{"formula": "NaHgF3", "sg": "R3c, No. 161", "xc": "DFT (PBEsol)", "theoretical electronic band gap [eV]": 1.59}
{"formula": "Pt3NiSe8", "sg": "R-3m", "xc": "r2SCAN+rVV10", "remark": "doubtful: it includes the strain energy of another functional's geometry", "ΔHf [eV per atom]": -0.39}